aqueous Si-Si bond oxidation reaction Si(OH)3-SiH3 + HOCl (cluster model of silicon), oxidation in a single elementary step, 1 molar etchant, 3 more waters included explicitly by B3LYP-D4/C-PCM (remark: this method missed its lab check) => increase in Gibbs energy at 25 °C across the pair of points setting the barrier in ωB97M-V 74.1 kJ mol⁻¹